DFT results

Cs3Rb2Cl3F2 in I4/mmm, no. 139 | r2SCAN+rVV10 shifted to the HSE06 gap | absorption threshold for vertical transitions at α = 1 μm⁻¹ 5.95 eV | computed absorption onset relative to the band gap 0.07 eV | absorption threshold for vertical transitions at α = 10 μm⁻¹ 6.77 eV | direct optical absorption coefficient α at λ = 589 nm 0.00 per μm | limiting efficiency of a 0.5-micrometre-thick solar cell based on the direct absorption spectrum 0.0 %